With LAK on r2SCAN geometries, we obtain for a Ga atom (bonded to 5 O; to 4 O without the defect; 2.49 Å from the defect) at interstitial H (charge -1; as H on metal; nearest metals Ga at 1.5 Å, Ga at 2.5 Å, Ga at 2.8 Å, Ga at 3.2 Å and Ga at 3.4 Å) in am-Ga2O3 (remark: such values missed their lab check; a learned potential made the glass; usually not the lowest form at this charge; the sign means little, as η is near 1) a quadrupole coupling C_Q of ⁷¹Ga of -20.8 MHz. Calculations on a Ga atom (bonded to 4 O; 2.50 Å from the defect) at interstitial H (charge +1; as a hydroxyl; nearest metals Ga at 2.5 Å, In at 2.7 Å, In at 2.7 Å, Ga at 2.8 Å and In at 3.1 Å) in amorphous In-Ga oxide (In:Ga = 1:1) with LAK on r2SCAN geometries (remark: such values missed their lab check; a learned potential made the glass) yield a quadrupole coupling C_Q of ⁷¹Ga of -19.8 MHz. Calculations on a Ga atom (bonded to 4 O; 2.53 Å from the defect) at interstitial H (charge -1; as H on metal; nearest metals Zn at 1.6 Å, Zn at 1.8 Å, Ga at 2.5 Å, Zn at 3.1 Å and Zn at 3.3 Å) in amorphous mixed oxide of indium, gallium and zinc in the atomic proportions 1:3:6 with HSE06 on r2SCAN geometries (remark: such values missed their lab check; a learned potential made the glass; usually not the lowest form at this charge) yield a quadrupole coupling C_Q of ⁷¹Ga of -22.1 MHz. With LAK on r2SCAN geometries, we obtain for a Ga atom (bonded to 4 O at 1.81 to 1.87 Å) (the 3rd highest in coupling of 3 such) in amorphous Ga-Zn oxide (Ga:Zn = 1:5) (defect-free, quenched sample 6) (remark: such values missed their lab check; a learned potential made the glass) a quadrupole coupling C_Q of ⁷¹Ga of -15.1 MHz. Calculations on a Ga atom (bonded to 5 O; to 4 O without the defect; 2.35 Å from the defect) at interstitial H (charge +1; as a hydroxyl; nearest metals Ga at 2.3 Å, Ga at 2.4 Å, Ga at 2.7 Å, Ga at 2.9 Å and Ga at 3.1 Å) in a-GaZnO (Ga:Zn = 5:1) with r²SCAN (remark: such values missed their lab check; a learned potential made the glass) yield a quadrupole coupling C_Q of ⁷¹Ga of -9.7 MHz and a field-gradient asymmetry η of 0.69. Calculations on a Ga atom (bonded to 5 O; to 4 O without the defect; 3.36 Å from the defect) at an O vacancy holding one H (charge +1; as H on metal; the missing O was bonded to 3 Ga; nearest metals Ga at 1.8 Å, Ga at 2.0 Å, Ga at 2.1 Å, Ga at 3.1 Å and Ga at 3.6 Å) in a-InGaO (In:Ga = 1:5) with LAK on r2SCAN geometries (remark: such values missed their lab check; a learned potential made the glass) yield a quadrupole coupling C_Q of ⁷¹Ga of -21.8 MHz. Calculations on a Ga atom (bonded to 5 O; 3.85 Å from the defect) at an O vacancy with one H 2.6 Å away (charge -1; as H on metal; the missing O was bonded to 2 In and 2 Zn; the metals nearest to the vacant site are In at 1.6 Å, In at 2.0 Å, Zn at 2.2 Å, Zn at 2.3 Å and Ga at 3.4 Å) in amorphous InGaZnO4 with a low mass density of 5.24 g cm⁻³ with HSE06 on r2SCAN geometries (remark: such values missed their lab check; a learned potential made the glass; metals trap two of the electrons, and in HSE06 such forms are almost never as stable as charge +1) yield a quadrupole coupling C_Q of ⁷¹Ga of -17.5 MHz. With r2SCAN with semicore states, we obtain for a Ga atom (bonded to 4 O at 1.84 to 1.93 Å) in amorphous In-Ga-Zn oxide (In:Ga:Zn = 1:4:1) (defect-free, quenched sample 4) (remark: such values missed their lab check; a learned potential made the glass; the sign means little, as η is near 1) a quadrupole coupling C_Q of ⁷¹Ga of -18.2 MHz.